DFT results

With DD-PBE0 on HSE06 geometries, we obtain for Si on N's site in wurtzite AlN (P63mc) (charge +2, spin 3/2, about C3v symmetry, nucleus: Al with 4 N at 1.86 to 2.11 Å, 1 Si at 2.42 Å and 3 Al at 2.61 Å, 2.42 Å from the atom with the most spin) a quadrupole coupling constant CQ(²⁷Al) of 12.5 MHz and a N↑ − N↓ in the atom's Voronoi cell of 0.073 electrons.
With PBEsol on HSE06 geometries, we obtain for C on Al's site in α-Al2O3 (R-3c) (charge +3, spin 1, about C1 symmetry, nucleus: Al with 6 O at 1.84 to 2.03 Å, 2.0 Å from the atom with the most spin) a quadrupole coupling constant CQ(²⁷Al) of 4.45 MHz and a N↑ − N↓ in the atom's Voronoi cell of -0.008 electrons.